r2SCAN run on CoSeS in P213, P substituting for S, 1 in 8 finished: density of states within about 0.4 eV of the Fermi level = 0.708 states/eV per atom
HSEsol run on Heusler-type trimanganese silicide finished: density of states within about 0.4 eV of the Fermi level = 0.300 states/eV per atom, spin polarisation near the Fermi level = -94.27 %, largest spin moment on one atom = 1.064 μB; vs experiment: ordered moment = 2 μB (Heusler type, for Mn, Mn I site, approximate)
MS-B86bl run on HfNi6Sn in P4/mmm, neutral Sn-on-Hf antisite defect (SnHf), periodic cell with 32 atoms finished: density of states within about 0.4 eV of the Fermi level = 0.654 states/eV per atom
r2SCAN run on MoPd6Al in P4/mmm, neutral Pd monovacancy (VPd) (next to 4 Al and 8 Pd), periodic cell with 32 atoms finished: density of states within about 0.4 eV of the Fermi level = 0.555 states/eV per atom, spin polarisation near the Fermi level = 37.39 %, net spin moment of the cell = 4.895 μB, largest spin moment on one atom = 1.038 μB
vdW-DF3-opt2 run on MgTi5 in P-6m2, neutral Ti monovacancy (VTi) (site 2 of 3), periodic cell with 24 atoms finished: density of states within about 0.4 eV of the Fermi level = 1.279 states/eV per atom
rVV10 run on Hf2TiSe3Te3 in P3m1, I atom occupying a Te lattice site (ITe) (site 1 of 3), on 1 of 12 sublattice sites finished: density of states within about 0.4 eV of the Fermi level = 0.371 states/eV per atom
r²SCAN+D3(BJ) run on PtSeTe in P-3m1, Bi atom occupying a Te lattice site (BiTe), 12.5% Bi-doped finished: density of states within about 0.4 eV of the Fermi level = 0.271 states/eV per atom
HSE06 run on Mg3Pd12Ag in P4/mmm, neutral Mg monovacancy (VMg) (site 1 of 2), periodic cell with 32 atoms finished: density of states within about 0.4 eV of the Fermi level = 0.678 states/eV per atom
PBEsol run on Cu5AuSn2 in Amm2, As atom occupying a Sn lattice site (AsSn) (site 2 of 2), 25% As-doped finished: density of states within about 0.4 eV of the Fermi level = 0.284 states/eV per atom
HSEsol run on Ca5Pt2 in P-1, Y atom occupying a Ca lattice site (YCa) (10-fold site), on 1 of 20 sublattice sites finished: density of states within about 0.4 eV of the Fermi level = 0.470 states/eV per atom
r2SCAN run on rock-salt indium arsenide, Bi atom occupying an In lattice site (BiIn), on 1 of 16 sublattice sites finished: density of states within about 0.4 eV of the Fermi level = 0.502 states/eV per atom
LDA run on Ti4AgC3 in P63/mmc, Cu substituting for Ag, 25% Cu finished: density of states within about 0.4 eV of the Fermi level = 0.479 states/eV per atom
SCAN run on MoWRu6Ge8 in R3 finished: density of states within about 0.4 eV of the Fermi level = 0.562 states/eV per atom
rVV10 run on Cu2ZnSnO4 in Pmm2, Ga atom occupying a Zn lattice site (GaZn), on 1 of 4 sublattice sites (remark: doubtful: the cells may be in different spin or electronic states, so their differences needn't come from the stated change) finished: density of states within about 0.4 eV of the Fermi level = 0.266 states/eV per atom, net spin moment of the cell = 0.000 μB
r2SCAN run on FeCo7Ni2 in P3m1 finished: density of states within about 0.4 eV of the Fermi level = 0.757 states/eV per atom, spin polarisation near the Fermi level = -65.72 %, largest spin moment on one atom = 2.858 μB
r2SCAN run on HfZrCu2Sn4 in P4mm finished: density of states within about 0.4 eV of the Fermi level = 0.396 states/eV per atom